{"compound": "strontium copper tellurate (Sr₂CuTeO₆)", "space_group": "I4/m, no. 87", "method": "SevenNet-0 (machine-learned potential)", "bulk elastic modulus [GPa]": 109}
{"compound": "CdMg₄S₅", "space_group": "R3m, no. 160", "method": "PET-OMAD-S (machine-learned potential)", "bulk elastic modulus [GPa]": 57}
{"compound": "BiSbSeTe₂", "space_group": "R3m, no. 160", "method": "PET-MAD-S 1.6+D3(BJ) (machine-learned potential)", "bulk elastic modulus [GPa]": 32}
{"compound": "ZrTaNb4N6", "space_group": "P3m1", "method": "MACE-MPA-0 (machine-learned potential)", "bulk elastic modulus [GPa]": 377}